Computed values

We ran HISS on the (11-20) surface of MgLa2HfO6 (R-3) (11.4 Å film) and found that its calculated band gap is 5.81 eV.
We ran WC on Sr4Ca3Zn2 (C2/m) and found that its calculated band gap is 0.00 eV.
When the (10-10) surface of Sc2Co3Si (P63/mmc) (12.9 Å film) is calculated with HISS, the calculated band gap is 0.00 eV.
We ran DFT-PBEsol on MgZn4Se4Te (Imm2) and found that its calculated band gap is 1.12 eV.
When the SrAgCu2Sb2 (10-10) surface (P-3m1) (15.2 Å thin film) is calculated with HISS, the calculated band gap is 0.00 eV.
We ran DFT-PBEsol on CmPd3 (Pm-3m) (remark: not the ground state) and found that its calculated band gap is 0.00 eV.
We ran DFT (LDA) on Ru2AuAl3 (P4/mmm) and found that its calculated band gap is 0.00 eV.
We ran DFT-HSE06 on the PtAg (10-11) surface (P-3m1) (9.3 Å thin film) and found that its calculated band gap is 0.00 eV.